{"compound": "(100)-oriented Cu2Sb-type MnAlGe surface", "system": "5.8-Å-thick slab", "method": "GGA-PBEsol", "remark": "doubtful", "near-EF spin polarization [%]": -22.86}
{"compound": "SnSiO4", "space_group": "P21", "system": "neutral O vacancy (site 2 of 4), 24-atom cell, from the pure elements", "method": "LAK", "remark": "doubtful: it includes the strain energy of another functional's geometry", "ΔEf [eV]": 3.91}
{"compound": "FeNiF₄", "space_group": "No. 65", "method": "GGA-PBEsol", "remark": "doubtful: the moment doesn't fit the electron count, so bands are partly filled on this k-mesh", "highest spin magnetic moment among all atomic sites [μ_B]": 3.639}
{"compound": "Fe₂Co₃PtNi₂", "space_group": "No. 160", "method": "PET-OMat-S (machine-learned potential)", "Voigt–Reuss–Hill shear modulus [GPa]": 87.33, "aggregate Young's modulus Y (VRH) [GPa]": 225.2, "elastic constant C11 [GPa]": 346.3, "elastic constant C12 [GPa]": 125.2, "elastic constant C13 [GPa]": 78.63, "elastic constant C33 [GPa]": 347.2}